NiSi2 (space group Fm-3m), C trapped at a vacancy of Ni, C next to 4 Si / PBEsol on rescaled r²SCAN geometries (remark: not checked against measurements) / binding energy Eb between the vacancy and the C interstitial (zero-point vibrations omitted, positive if binding is favourable): 1.50 eV / trapping energy of interstitial carbon at the vacancy (positive if trapping is favourable, including r2SCAN zero-point energy): 1.50 eV